Simulation summary

formula, space group, case, functional, remark, result
pristine (101) face of TiO2 in the anatase structure, -, "ordered monolayer of the phosphonic acid C12H11O3P (R-PO(OH)2 → RPO3H* + H*, R = biphenyl-4-yl, H* on a surface anion), 3.45 molecules per square nanometre, with 2 in the computational cell", optB88-vdW on rev-vdW-DF2 geometries, this kind of calculation missed its lab check; such changes were mostly too negative, "work function shift relative to the uncoated surface, from the vacuum potential step in the absence of band bending -1.62 eV"
gas-phase dissociation MeN=CH2⁺ → H2CN + CH3⁺, -, parent molecule: N-methylmethanimine, ωB97M-V//ωB97X-D3(BJ), not checked against measurements, D(0 K) 3.82 eV
SiCl2CH2CHCH2 on the mixed nickel/silicon-terminated NiSi (111) surface, -, -, rev-vdW-DF2, -, "closest C(ads)–Si(surf) contact 1.93 Å; closest Si(ads)–Ni(surf) contact 2.27 Å; r_max(C–C), adsorbate-internal bonds 1.54 Å; C–Si bond length in the adsorbate 1.90 Å; maximum Si–Cl bond distance in the adsorbate 2.12 Å"
Ga-substituted wurtzite Al0.67Sc0.33N (50% cation-site substitution), -, "stress-free, one Ga24Sc16Al8N48 SQS, homogeneous ferroelectric reversal along the path through the layered-hexagonal nonpolar reference", DFT (PBEsol), the same calculation in r2SCAN+rVV10 missed its lab check; real films switch at far lower fields, "homogeneous-switching coercive field from the path's steepest slope, forward 16.7 MV/cm; ideal coercive field from the steepest point of the switching energy profile, backward 16.3 MV/cm"
conversion of adsorbed CH3NC(CH3)NCH2 and adsorbed oxygen into adsorbed CH3NC(CH3)NCH and adsorbed OH on Rh(111), -, -, rev-vdW-DF2, this method missed its lab check, energy barrier measured from the isolated adsorbed reactants 1.42 eV
a-In-Ga-O (cation ratio In:Ga = 1:5), -, "O atom (bonded to 3 Ga; 2.60 Å from the defect) at an O vacancy holding one H (charge +1; as H on metal; the missing O was bonded to 3 Ga; nearest metals Ga at 1.8 Å, Ga at 2.2 Å, Ga at 2.3 Å, Ga at 2.8 Å and Ga at 3.4 Å)", DFT (r2SCAN), "not checked against measurements; a learned potential made the glass; without the cell's charged background, about 0.2 eV higher per unit of positive charge; with the core hole its sign may differ", initial-state contribution to the O 1s binding energy shift from the average over O atoms in the defect-free film 0.48 eV; change in the atom's initial-state O 1s binding energy on introducing the defect 0.40 eV
molybdenum, "Im-3m, #229", Ni_Mo defect, DFT (r2SCAN), the same calculation in PBEsol missed its lab check, V_rel -4.3 Å3; rate of change of formation energy with (110) in-plane biaxial tensile strain 81 meV/%; strain derivative of the defect formation energy under uniaxial tension along [100] 37 meV/%
sinoite (disilicon dinitride oxide), -, "V_Si–V_O center, defect charge -1, electron spin 1/2, point symmetry ~C1", PBEsol on HSE06 geometries, -, total spin population on the N atoms 0.95 electrons; total spin population on the O atoms 0.01 electrons; total spin population on the Si atoms 0.04 electrons
the aqueous cleavage of the Si-H bond of Si(GeH3)(OH)2-H (a cluster model of SiGe) by water, -, "3 further explicit waters, in pure water, associative path", r2SCAN-D4/SMD//B3LYP-D4, this method missed its lab check, "Gibbs free energy of the reactant complex relative to the separated reactants at 25 °C 2.5 kJ/mol; ΔG(INT) vs. separated reactants (adduct, 25 °C) 74.2 kJ/mol; G_rel of the second TS (Si–H bond rupture with H transfer, 25 °C, zero at the isolated reactants) 73.8 kJ/mol; Gibbs free energy of the product complex relative to the separated reactants at 25 °C -74.7 kJ/mol"
gaseous SiFClBr, -, name: bromochlorofluorosilyl radical, binary-encounter-Bethe (BEB) theory on Hartree-Fock orbitals with an ωB97M-V threshold, not checked against measurements, "rate coefficient for ionization by electron impact (Maxwell–Boltzmann distribution, k_BT_e = 2 eV) 2.2e-16 m³/s; rate coefficient for ionization by electron impact (Maxwell–Boltzmann distribution, k_BT_e = 3 eV) 1.9e-15 m³/s; rate coefficient for ionization by electron impact (Maxwell–Boltzmann distribution, k_BT_e = 5 eV) 1.3e-14 m³/s; rate coefficient for ionization by electron impact (Maxwell–Boltzmann distribution, k_BT_e = 10 eV) 6.9e-14 m³/s"
"w-AlN(0001) capacitor (Ir(111) electrodes, shorted, V = 0)", -, "8 cation planes in the film, lattice mismatch taken up by straining the fcc iridium, sharp-interface monodomain model", r2SCAN+rVV10, not checked against measurements, principal strain ε_min of the electrode constrained to the film lattice (negative if compressive) -1.3 %; maximum principal strain of the electrode matched to the film (tensile positive) -1.3 %
the gas-phase abstraction Ir(EtCp)(cod) + CH3 → Ir(cyclo[C(CHCH3)CHCHCHCH])(cod) + CH4, -, "cod: 1,5-cyclooctadiene", r2SCAN-D4//ωB97X-D3(BJ), the same calculation in ωB97M-V missed its lab check on activation energies, activation enthalpy at 298 K relative to the separated reactants on the doublet surface 20.2 kJ/mol